We ran HSE on a lattice vacancy complexed with a substitutional N atom in diamond-cubic germanium (at the measured lattice, charge -2, spin 1/2, about Cs symmetry, nucleus: Ge with 3 Ge at 2.48 to 2.53 Å, with the most spin, mean of 2 alike) (remark: probably depends on the cell's size; sensitive to the k-mesh; the isotropic part lacks core polarization) and found that its ⁷³Ge principal hyperfine coupling constant of smallest magnitude is -185 MHz, its intermediate-magnitude principal value of the ⁷³Ge hyperfine tensor is -187 MHz and its ⁷³Ge principal hyperfine coupling constant (largest in magnitude) is -206 MHz. When an interstitial H atom complexed with Ge-site Y in alpha-quartz germanium dioxide (charge +1, spin 1/2, about C1 symmetry, nucleus: Ge with 4 O at 1.72 to 1.79 Å, 1.79 Å from the atom with the most spin) is calculated with HSE (remark: a lower, rearranged state exists; the isotropic part lacks core polarization), the ⁷³Ge principal hyperfine coupling constant of smallest magnitude is 24.0 MHz, the intermediate-magnitude principal value of the ⁷³Ge hyperfine tensor is 24.5 MHz and the ⁷³Ge principal hyperfine coupling constant (largest in magnitude) is 25.6 MHz.